Formula; Symmetry; Functional; Shear modulus [GPa]; Young's modulus [GPa]; Poisson ratio; Density [g/cm³]; Hydrostatic bulk modulus [GPa]; Universal anisotropy index
La-Ga compound LaGa3; P63/mmc, hexagonal; DFT-r2SCAN; 43.7; 108; 0.24; 6.68; 69.3; 0.29
sodium barium nickel oxide NaBa2Ni3O6; C2/m, monoclinic; r2SCAN+U; 39.8; 104; 0.30; 5.67; 86.6; 0.35
cobalt gallium germanide CoGaGe; F-43m, cubic; DFT-r2SCAN; 44.9; 122; 0.36; 7.67; 142; 0.11
AlZr4Se8; F-43m; DFT-r2SCAN; 27.3; 71.3; 0.31; 5.33; 61.0; 0.02